Calculated properties

Formula; Space group; System; Method; Remark; Result
Sr3Bi2S4Te2; R-3m; -; HSE06+D3(BJ); -; "calculated max. energy gap near EF 1.582 eV; calculated ε(lowest unoccupied) − ε(highest occupied) 1.582 eV"
HfTiN2; P6_3/mmc; -; rev-vdW-DF2; doubtful: it includes the strain energy of another functional's geometry; E_f -1.92 eV atom⁻¹
NbPt6Ga; P4/mmm; -; r²SCAN; -; D(E) averaged from about 0.4 eV below to about 0.4 eV above EF 0.403 states/eV per atom
YSeO3F; P21/m; (010) surface, 3.5 Å film; HSE; -; "mean nearest-neighbour (NN) spacing 1.867 Å; film thickness measured between the outermost atomic centers 2.483 Å; separation of the closest pair of atoms 1.698 Å"
ZrTiGeSi3; C2221; neutral Zr-on-Si antisite (14-fold site), 36-atom cell, from the pure elements; GGA-PBEsol; -; energy of formation 1.15 eV
Mg4Ag6InHg; P2/m; -; r²SCAN+SOC; -; D(E) averaged from about 0.4 eV below to about 0.4 eV above EF 0.233 states/eV per atom
FeCo4; I4/m; -; r²SCAN; -; "lattice constant a 6.300 Å; unit cell dimension c 2.807 Å; density ρ 8.694 g/cm3; mean nearest-neighbour (NN) spacing 2.427 Å; separation of the closest pair of atoms 2.425 Å"
TiCoPtGa; -; (100) film, about 10 Å thick, with Pb for the outermost Ga; HISS; -; work function 4.37 eV
RbLiCd3O4(010); Cm; 5.5 Å slab; HSE; -; calculated electronic band gap 2.08 eV
Zr3MnIn6; Pm; -; PBEsol+DMFT; -; "largest local d moment surviving at long times in the paramagnet 3.644 μB; largest instantaneous d-shell magnetic moment 3.762 μB"
RhAsP; P2_1; -; r²SCAN; -; calculated lowest direct band-gap energy E_dir 0.675 eV
V9Ir; C2/m; -; BEEF-vdW; -; D(E) averaged from about 0.2 eV below to about 0.2 eV above EF 1.196 states/eV per atom
ScZrBi; -; (001) film, about 8 Å thick (on the ordered crystal's own axes), with Hf for the outermost Sc; LDA; -; calculated electronic band gap 0.00 eV
ZnCd5S2SeTe3; Cm; -; GGA-PBEsol; -; atomic volume 28.8 Å³/atom
C3A; I4/mmm; S_O center (next to 1 Al), substituted fraction x = 1/30; r²SCAN; doubtful; substitutional energy 3.32 eV
HfZrAu2Ge4; P4mm; -; vdW-DF3-opt1; -; D(E) averaged from about 0.4 eV below to about 0.4 eV above EF 0.431 states/eV per atom
Nb5BSi3; P63/mcm; Al substituting for B, 1 in 4; r²SCAN; -; substitutional energy 2.35 eV
MnCu3Te4; P-43m; Cu_Mn^{×} center, calculated in a cell of 32 atoms; HSE12; -; largest local magnetic moment (spin contribution) 4.137 μB
CaPuO4; R-3m; (11-20) surface, 5.8 Å film; HSE; -; net magnetic moment μ 0.33 μ_B/atom
HfTiAsP; P6_3mc; Se_P center, substituted fraction x = 1/8; HSE; -; D(E) averaged from about 0.4 eV below to about 0.4 eV above EF 0.256 states/eV per atom
GdCu; Pm-3m; (110) surface, 12.2 Å film; GGA-PBEsol; -; work function 3.14 eV
CsCaMnCl6; C2; -; HSE; -; net magnetic moment μ 0.44 μ_B/atom
In4SbSe3; I4/mmm; (100) surface, 5.9 Å film; LDA; doubtful; work function 4.68 eV
caesium hexachloroplumbate(IV); P-3; -; GW (G₀W₀@r²SCAN); -; "calculated max. energy gap near EF 3.865 eV; calculated ε(lowest unoccupied) − ε(highest occupied) 3.230 eV"